[r2SCAN on HSE06 geometries] monoclinic zirconia, Sc_Zr–V_O pair, charge +2, spin 1/2, on the O site with 3 Zr at a mean 2.09 Å, about C1 symmetry, nucleus: Zr with 7 O at 2.05 to 2.36 Å, 2.36 Å from the atom with the most spin (remark: the isotropic part lacks core polarization; in a test radical the isotropic part was over 25% off the all-electron value): ⁹¹Zr anisotropic hyperfine coupling constant b (A∥ = a + 2b) = -0.79 MHz